{"compound": "MnPaAsO6", "space_group": "P-31c, No. 163", "method": "HSE06", "sizes of the largest moments within atomic spheres (Mn) [μB]": 4.36}
{"compound": "KNa2ThF8", "space_group": "I-4m2, No. 119", "method": "HSE06", "theoretical band gap [eV]": 0.0}